Relaxed structures from a DFT study of the Sb vacancy at the Al core of the 30° Shockley partial in AlSb (F-43m)

They can include metastable forms and reference structures, such as a clean host or a free molecule. Learned potentials proposed many of the starting structures, and made any amorphous part.

The defect in the perfect supercell (Al288Sb287, charge -2, net moment 1 μB), relaxed in r2SCAN:
575
Lattice="22.7057 -21.4071 0 22.7057 21.4071 0 0 0 17.4789" pbc="T T T"
Sb 22.7 -18.732 -0.001
Al 25.222 -17.838 -0.002
Sb 17.657 -15.158 0
Sb 25.223 -15.164 -0.001
Al 20.18 -14.267 0
Sb 12.611 -11.591 -0.001
Sb 20.181 -11.59 0.002
Sb 27.743 -11.595 -0.001
Al 15.135 -10.699 0
Al 22.707 -10.701 0.003
Sb 15.141 -8.022 0.001
Sb 22.716 -8.025 0.009
Al 10.088 -7.132 -0.001
Al 17.667 -7.131 0.003
Al 25.249 -7.142 0.006
Sb 10.091 -4.456 -0.001
Sb 17.666 -4.454 0.002
Sb 25.249 -4.464 0.009
Al 12.616 -3.562 0
Al 20.195 -3.567 0.005
Sb 20.189 -0.889 0.001
Sb 27.763 -0.908 0.008
Sb 35.316 -0.886 -0.002
Al 15.137 0.012 -0.001
Al 22.717 -0.004 0.004
Al 30.288 -0.016 0.005
Sb 22.708 2.674 -0.001
Sb 30.276 2.666 0.007
Sb 37.84 2.681 -0.001
Al 25.234 3.56 0.002
Al 32.796 3.567 0.001
Al 40.361 3.572 -0.002
Sb 32.793 6.246 0
Al 27.749 7.129 0
Al 35.316 7.138 -0.001
Al 34.053 -10.669 2.109
Sb 34.012 -7.996 2.057
Al 36.546 -7.144 2.108
Sb 13.838 6.303 2.13
Sb 16.342 9.85 2.122
Sb 18.852 13.393 2.129
Al 21.438 -17.838 2.183
Sb 21.441 -15.161 2.185
Sb 29.009 -15.159 2.181
Al 16.395 -14.268 2.185
Al 23.965 -14.268 2.185
Sb 16.397 -11.59 2.186
Sb 23.966 -11.593 2.189
Sb 31.531 -11.585 2.172
Al 11.348 -10.701 2.184
Al 18.922 -10.699 2.188
Al 26.495 -10.704 2.186
Sb 11.353 -8.024 2.184
Sb 18.93 -8.022 2.19
Sb 26.515 -8.029 2.192
Al 29.056 -7.152 2.186
Al 13.879 -7.131 2.186
Al 21.459 -7.135 2.195
Sb 6.304 -4.458 2.182
Sb 13.88 -4.454 2.185
Sb 21.458 -4.458 2.192
Sb 29.033 -4.474 2.193
Sb 36.568 -4.46 2.171
Al 8.828 -3.562 2.183
Al 16.405 -3.561 2.187
Al 23.99 -3.576 2.194
Al 31.566 -3.604 2.186
Al 39.086 -3.571 2.174
Sb 1.256 -0.894 2.182
Sb 8.83 -0.887 2.183
Sb 16.401 -0.884 2.183
Sb 23.978 -0.897 2.192
Sb 31.545 -0.916 2.192
Sb 39.097 -0.891 2.181
Al 3.778 0.002 2.182
Al 11.353 0.011 2.182
Al 18.927 0.006 2.185
Al 26.507 -0.016 2.193
Al 34.061 -0.005 2.185
Al 41.617 -0.002 2.181
Sb 3.781 2.677 2.183
Sb 11.35 2.686 2.18
Sb 18.919 2.682 2.179
Sb 26.494 2.665 2.189
Sb 34.056 2.676 2.188
Sb 41.622 2.677 2.183
Al 6.304 3.575 2.181
Al 13.861 3.618 2.16
Al 21.445 3.568 2.183
Al 29.019 3.555 2.193
Al 36.577 3.568 2.184
Sb 21.437 6.245 2.176
Sb 29.011 6.235 2.187
Sb 36.578 6.247 2.185
Al 23.962 7.132 2.182
Al 31.532 7.134 2.186
Al 8.826 7.153 2.175
Al 16.368 7.173 2.154
Sb 23.957 9.809 2.176
Sb 31.531 9.812 2.183
Al 18.874 10.718 2.154
Al 26.481 10.698 2.181
Sb 26.482 13.376 2.18
Al 21.391 14.268 2.159
Al 29.005 14.272 2.182
Sb 21.433 16.945 2.179
Al 23.956 17.836 2.18
Al 32.819 -7.152 4.35
Sb 15.125 2.703 4.347
Sb 17.638 6.265 4.341
Al 12.603 7.169 4.342
Sb 12.588 9.844 4.321
Sb 20.154 9.823 4.34
Al 15.115 10.718 4.337
Sb 15.097 13.392 4.321
Sb 22.675 13.381 4.345
Al 17.623 14.27 4.341
Sb 22.702 -18.73 4.368
Al 25.225 -17.836 4.368
Sb 17.657 -15.16 4.369
Sb 25.227 -15.161 4.37
Al 20.18 -14.267 4.37
Al 27.753 -14.266 4.369
Sb 12.611 -11.593 4.369
Sb 20.184 -11.59 4.372
Sb 27.755 -11.593 4.373
Al 15.134 -10.699 4.37
Al 22.712 -10.701 4.376
Al 30.286 -10.706 4.37
Sb 15.143 -8.022 4.372
Sb 22.729 -8.025 4.38
Sb 30.29 -8.031 4.393
Al 10.088 -7.132 4.368
Al 17.671 -7.131 4.377
Al 25.265 -7.144 4.388
Sb 10.091 -4.456 4.367
Sb 17.67 -4.454 4.373
Sb 25.251 -4.466 4.383
Sb 32.806 -4.474 4.393
Sb 40.352 -4.459 4.361
Al 5.038 -3.567 4.366
Al 12.616 -3.56 4.368
Al 20.199 -3.567 4.378
Al 27.785 -3.591 4.389
Al 35.325 -3.579 4.369
Sb 5.042 -0.891 4.367
Sb 12.615 -0.884 4.367
Sb 20.19 -0.889 4.372
Sb 27.766 -0.91 4.383
Sb 35.318 -0.897 4.372
Sb 42.881 -0.892 4.366
Al 7.565 0.007 4.367
Al 15.134 0.023 4.36
Al 22.719 -0.006 4.378
Al 30.295 -0.031 4.387
Al 37.837 -0.004 4.369
Al 45.403 0 4.367
Sb 7.566 2.681 4.367
Sb 22.708 2.672 4.37
Sb 30.28 2.654 4.378
Sb 37.839 2.676 4.369
Al 10.089 3.582 4.364
Al 17.651 3.588 4.356
Al 25.235 3.556 4.375
Al 32.797 3.561 4.374
Al 40.36 3.568 4.369
Sb 25.226 6.236 4.368
Sb 32.793 6.241 4.371
Sb 10.085 6.255 4.362
Al 20.165 7.146 4.353
Al 27.75 7.125 4.373
Al 35.315 7.136 4.37
Sb 27.745 9.805 4.367
Al 22.681 10.704 4.354
Al 30.266 10.703 4.367
Sb 30.27 13.381 4.366
Al 25.204 14.269 4.357
Sb 25.221 16.946 4.365
Al 20.167 17.836 4.363
Al 34.06 -10.685 6.535
Al 36.563 -7.144 6.534
Sb 16.397 -0.879 6.546
Sb 11.349 2.685 6.55
Sb 18.915 2.688 6.543
Al 13.87 3.588 6.54
Al 21.441 3.572 6.549
Sb 21.431 6.25 6.54
Sb 13.862 6.262 6.531
Al 23.957 7.134 6.547
Al 16.386 7.15 6.535
Sb 16.38 9.823 6.527
Sb 23.951 9.812 6.541
Al 18.902 10.709 6.535
Al 26.476 10.701 6.547
Sb 18.899 13.385 6.53
Sb 26.476 13.378 6.542
Al 21.422 14.27 6.538
Al 29 14.272 6.548
Sb 21.434 16.947 6.548
Al 23.956 17.838 6.55
Al 21.439 -17.837 6.553
Sb 21.443 -15.16 6.554
Sb 29.013 -15.158 6.555
Al 16.394 -14.269 6.554
Al 23.968 -14.267 6.556
Sb 16.397 -11.591 6.554
Sb 23.975 -11.591 6.56
Sb 31.536 -11.588 6.562
Al 11.347 -10.701 6.553
Al 18.922 -10.698 6.556
Al 26.507 -10.704 6.567
Sb 11.351 -8.024 6.553
Sb 18.939 -8.021 6.561
Sb 26.528 -8.029 6.58
Sb 34.038 -8.014 6.613
Al 29.069 -7.154 6.615
Al 13.876 -7.13 6.554
Al 21.474 -7.136 6.571
Sb 6.304 -4.459 6.551
Sb 13.879 -4.454 6.553
Sb 21.465 -4.458 6.564
Sb 29.038 -4.477 6.585
Sb 36.574 -4.463 6.562
Al 8.827 -3.563 6.552
Al 16.402 -3.556 6.552
Al 24 -3.58 6.576
Al 31.572 -3.615 6.615
Al 39.092 -3.575 6.553
Sb 1.257 -0.892 6.551
Sb 8.828 -0.888 6.552
Sb 23.982 -0.901 6.565
Sb 31.55 -0.927 6.58
Sb 39.098 -0.894 6.555
Al 3.779 0.003 6.552
Al 11.351 0.01 6.551
Al 18.924 0.01 6.552
Al 26.514 -0.024 6.575
Al 34.065 -0.016 6.566
Al 41.618 -0.002 6.553
Sb 3.782 2.678 6.553
Sb 26.497 2.658 6.562
Sb 34.057 2.667 6.558
Sb 41.623 2.677 6.553
Al 29.023 3.541 6.569
Al 6.306 3.576 6.553
Al 36.577 3.565 6.556
Sb 29.012 6.225 6.558
Sb 36.577 6.244 6.554
Al 8.832 7.148 6.553
Al 31.53 7.133 6.554
Sb 31.529 9.811 6.552
Sb 22.703 -18.73 8.738
Al 25.226 -17.835 8.739
Sb 17.657 -15.16 8.738
Sb 25.229 -15.16 8.74
Al 20.18 -14.267 8.739
Al 27.755 -14.262 8.744
Sb 12.61 -11.593 8.737
Sb 20.183 -11.589 8.739
Al 15.134 -10.699 8.738
Al 22.71 -10.699 8.743
Sb 15.14 -8.022 8.738
Al 10.085 -7.133 8.736
Al 17.666 -7.128 8.74
Sb 10.09 -4.457 8.737
Sb 17.666 -4.451 8.738
Sb 40.355 -4.459 8.74
Al 5.04 -3.566 8.735
Al 12.614 -3.562 8.737
Al 20.195 -3.564 8.744
Sb 5.043 -0.891 8.736
Sb 12.614 -0.887 8.735
Sb 20.186 -0.886 8.738
Sb 42.884 -0.892 8.737
Al 7.566 0.006 8.737
Al 15.137 0.011 8.733
Al 22.715 -0.002 8.744
Al 37.835 -0.007 8.743
Al 45.404 0 8.737
Sb 7.567 2.68 8.738
Sb 15.132 2.686 8.726
Sb 22.704 2.676 8.736
Sb 37.839 2.674 8.74
Al 10.089 3.581 8.736
Al 17.655 3.58 8.731
Al 25.231 3.56 8.741
Al 32.794 3.562 8.742
Al 40.359 3.568 8.739
Sb 25.222 6.24 8.733
Sb 32.792 6.242 8.738
Sb 10.086 6.253 8.741
Sb 17.647 6.255 8.725
Al 20.171 7.142 8.728
Al 27.746 7.13 8.736
Al 35.314 7.136 8.738
Al 12.608 7.155 8.725
Sb 12.602 9.823 8.721
Sb 20.166 9.817 8.724
Sb 27.742 9.808 8.732
Al 15.121 10.714 8.719
Al 22.69 10.703 8.729
Al 30.264 10.704 8.735
Sb 15.121 13.386 8.72
Sb 22.694 13.38 8.724
Sb 30.266 13.381 8.734
Al 17.639 14.27 8.724
Al 25.216 14.269 8.73
Sb 25.224 16.947 8.734
Al 20.169 17.836 8.735
Sb 27.764 -11.591 8.751
Al 30.3 -10.702 8.773
Sb 22.746 -8.022 8.757
Sb 30.32 -8.031 8.82
Al 25.293 -7.147 8.787
Sb 25.266 -4.469 8.764
Sb 32.816 -4.503 8.82
Al 27.81 -3.608 8.799
Al 35.327 -3.593 8.772
Sb 27.774 -0.923 8.763
Sb 35.319 -0.906 8.751
Al 30.308 -0.056 8.787
Sb 30.284 2.636 8.755
Al 32.871 -7.189 8.951
Al 21.438 -17.837 10.922
Sb 21.442 -15.16 10.923
Sb 29.015 -15.159 10.926
Al 16.394 -14.267 10.922
Al 23.966 -14.266 10.925
Sb 16.396 -11.59 10.923
Sb 23.967 -11.591 10.925
Al 11.347 -10.7 10.922
Al 18.921 -10.698 10.924
Al 26.493 -10.696 10.934
Al 34.084 -10.652 10.924
Sb 11.35 -8.024 10.921
Sb 18.928 -8.021 10.924
Al 36.54 -7.178 10.923
Al 13.876 -7.131 10.923
Al 21.458 -7.135 10.928
Sb 6.303 -4.459 10.921
Sb 13.878 -4.454 10.923
Sb 21.457 -4.457 10.928
Al 8.826 -3.565 10.922
Al 16.402 -3.56 10.924
Al 23.99 -3.576 10.939
Al 39.075 -3.579 10.927
Sb 1.258 -0.892 10.921
Sb 8.828 -0.89 10.921
Sb 16.398 -0.883 10.921
Sb 23.976 -0.896 10.929
Sb 39.1 -0.896 10.925
Al 3.78 0.003 10.922
Al 11.352 0.006 10.921
Al 18.924 0.007 10.923
Al 26.507 -0.016 10.938
Al 34.053 -0.006 10.934
Al 41.617 -0.002 10.922
Sb 3.783 2.678 10.923
Sb 11.351 2.679 10.919
Sb 18.917 2.683 10.918
Sb 26.493 2.666 10.926
Sb 34.054 2.675 10.924
Sb 41.623 2.677 10.923
Al 6.306 3.577 10.923
Al 13.872 3.581 10.914
Al 21.443 3.57 10.921
Al 29.018 3.557 10.926
Al 36.575 3.567 10.924
Sb 21.436 6.247 10.915
Sb 29.009 6.237 10.921
Sb 36.577 6.246 10.922
Sb 13.865 6.252 10.911
Al 23.96 7.134 10.919
Al 31.53 7.135 10.922
Al 8.83 7.166 10.928
Al 16.384 7.154 10.912
Sb 16.374 9.827 10.915
Sb 23.956 9.811 10.915
Sb 31.529 9.813 10.92
Al 18.898 10.709 10.911
Al 26.479 10.7 10.918
Sb 18.91 13.385 10.909
Sb 26.48 13.378 10.918
Al 21.429 14.269 10.912
Al 29.003 14.272 10.92
Sb 21.44 16.947 10.918
Al 23.96 17.838 10.919
Sb 31.549 -11.577 10.96
Sb 26.582 -8.025 10.972
Sb 29.082 -4.509 10.981
Sb 36.568 -4.479 10.96
Sb 31.564 -0.981 10.971
Al 29.17 -7.198 11.108
Al 31.647 -3.697 11.108
Sb 34.041 -8.016 11.272
Sb 22.7 -18.731 13.107
Al 25.222 -17.838 13.107
Sb 17.657 -15.156 13.107
Sb 25.223 -15.165 13.108
Al 20.18 -14.266 13.108
Al 27.745 -14.266 13.107
Sb 12.611 -11.591 13.107
Sb 20.181 -11.589 13.109
Sb 27.741 -11.6 13.107
Al 15.135 -10.698 13.108
Al 22.707 -10.7 13.11
Al 30.243 -10.638 13.13
Sb 15.139 -8.022 13.108
Sb 22.717 -8.024 13.112
Al 10.087 -7.133 13.107
Al 17.666 -7.13 13.11
Al 25.251 -7.147 13.118
Sb 10.091 -4.457 13.107
Sb 17.665 -4.453 13.11
Sb 25.252 -4.466 13.121
Sb 40.364 -4.456 13.104
Al 5.039 -3.568 13.106
Al 12.615 -3.562 13.108
Al 20.193 -3.566 13.113
Al 27.793 -3.596 13.136
Al 35.248 -3.561 13.13
Sb 5.042 -0.893 13.107
Sb 12.614 -0.887 13.107
Sb 20.187 -0.888 13.109
Sb 27.767 -0.91 13.12
Sb 35.32 -0.881 13.107
Sb 42.885 -0.891 13.106
Al 7.565 0.003 13.107
Al 15.137 0.013 13.107
Al 22.715 -0.003 13.113
Al 30.294 -0.016 13.117
Al 37.835 0.004 13.107
Al 45.404 0 13.106
Sb 7.565 2.675 13.107
Sb 15.131 2.688 13.104
Sb 22.706 2.675 13.107
Sb 30.276 2.666 13.11
Sb 37.842 2.683 13.107
Al 10.088 3.576 13.104
Al 17.655 3.58 13.103
Al 25.232 3.561 13.11
Al 32.795 3.567 13.109
Al 40.361 3.574 13.107
Sb 10.086 6.242 13.105
Sb 25.224 6.24 13.105
Sb 32.793 6.246 13.107
Sb 17.648 6.255 13.098
Al 20.171 7.142 13.1
Al 27.748 7.13 13.107
Al 35.316 7.139 13.107
Al 12.606 7.155 13.1
Sb 12.582 9.812 13.11
Sb 20.166 9.817 13.097
Sb 27.744 9.808 13.104
Al 15.09 10.735 13.095
Al 22.689 10.703 13.101
Al 30.267 10.704 13.106
Sb 15.127 13.407 13.108
Sb 22.691 13.38 13.102
Sb 30.269 13.381 13.106
Al 17.639 14.271 13.098
Al 25.214 14.268 13.104
Sb 25.223 16.945 13.105
Al 20.172 17.838 13.102
Sb 30.602 -8.011 13.246
Sb 32.891 -4.775 13.248
Al 33.748 -7.805 14.485
Al 33.868 -10.405 15.105
Al 36.239 -7.056 15.103
Al 29.054 -7.19 15.237
Al 31.601 -3.588 15.238
Al 21.442 -17.833 15.292
Sb 21.441 -15.158 15.293
Sb 28.995 -15.177 15.29
Al 16.395 -14.266 15.293
Al 23.965 -14.267 15.293
Sb 16.397 -11.589 15.293
Sb 23.962 -11.594 15.297
Sb 31.489 -11.635 15.272
Al 11.348 -10.7 15.292
Al 18.921 -10.698 15.295
Al 26.488 -10.701 15.29
Sb 11.352 -8.024 15.292
Sb 18.928 -8.021 15.296
Sb 26.502 -8.028 15.303
Al 13.877 -7.131 15.294
Al 21.458 -7.135 15.299
Sb 6.304 -4.459 15.291
Sb 13.878 -4.454 15.293
Sb 21.455 -4.458 15.299
Sb 29.058 -4.492 15.307
Sb 36.604 -4.403 15.272
Al 8.827 -3.564 15.292
Al 16.403 -3.56 15.295
Al 23.987 -3.576 15.3
Al 39.107 -3.547 15.287
Sb 1.254 -0.896 15.291
Sb 8.828 -0.889 15.292
Sb 16.399 -0.884 15.293
Sb 23.977 -0.897 15.299
Sb 31.542 -0.903 15.302
Sb 39.11 -0.872 15.289
Al 3.775 -0.004 15.292
Al 11.352 0.008 15.292
Al 18.925 0.006 15.294
Al 26.506 -0.013 15.3
Al 34.056 0.002 15.289
Al 41.625 0.011 15.291
Sb 3.773 2.669 15.292
Sb 11.349 2.681 15.29
Sb 18.919 2.682 15.289
Sb 26.493 2.667 15.296
Sb 34.057 2.682 15.295
Sb 41.627 2.687 15.292
Al 6.295 3.564 15.291
Al 13.869 3.587 15.291
Al 21.444 3.57 15.292
Al 29.018 3.557 15.297
Al 36.578 3.571 15.292
Sb 21.437 6.246 15.286
Sb 29.011 6.237 15.293
Sb 36.578 6.25 15.293
Sb 13.862 6.259 15.285
Al 8.811 7.125 15.288
Al 23.961 7.133 15.29
Al 31.532 7.135 15.293
Al 16.381 7.16 15.28
Sb 16.368 9.831 15.274
Sb 23.957 9.81 15.287
Sb 31.531 9.813 15.291
Al 18.891 10.71 15.28
Al 26.48 10.7 15.29
Sb 18.9 13.385 15.284
Sb 26.481 13.378 15.29
Al 21.421 14.269 15.289
Al 29.004 14.272 15.291
Sb 21.436 16.946 15.289
Al 23.956 17.835 15.29
Al 32.834 -7.164 17.193
Sb 12.5 9.944 17.308
Sb 14.974 13.441 17.307
Al 12.572 7.25 17.417
Al 15.045 10.767 17.415
Al 17.537 14.272 17.416
Al 27.747 -14.267 17.475
Al 30.272 -10.705 17.454
Sb 30.29 -8.032 17.457
Sb 32.806 -4.475 17.457
Sb 40.353 -4.458 17.469
Al 5.04 -3.567 17.476
Al 27.786 -3.591 17.47
Al 35.32 -3.567 17.453
Sb 5.043 -0.891 17.477
Sb 12.615 -0.886 17.477
Sb 42.881 -0.894 17.475
Al 7.566 0.007 17.477
Al 37.836 0.002 17.474
Al 45.402 -0.002 17.477
Sb 7.567 2.68 17.475
Sb 15.132 2.688 17.473
Al 10.091 3.583 17.475
Al 17.656 3.582 17.472
Sb 25.226 6.239 17.476
Sb 10.084 6.253 17.47
Sb 17.647 6.256 17.464
Al 20.171 7.142 17.47
Sb 20.164 9.817 17.463
Sb 27.746 9.807 17.475
Al 22.688 10.702 17.47
Al 30.268 10.703 17.477
Sb 22.691 13.379 17.471
Sb 30.27 13.381 17.476
Al 25.215 14.268 17.475
Sb 25.223 16.945 17.475
Al 20.167 17.833 17.474
